| Formula | Space group | System | Theory | avg. NN distance r_NN [Å] | Film thickness t from the outermost nuclear positions [Å] | Shortest interatomic distance [Å] |
|---|---|---|---|---|---|---|
| BaCa3Ge2 | Pmc21 | (110) surface, 13.0 Å film | DFT-HSE06 | 3.073 | 12.47 | 2.946 |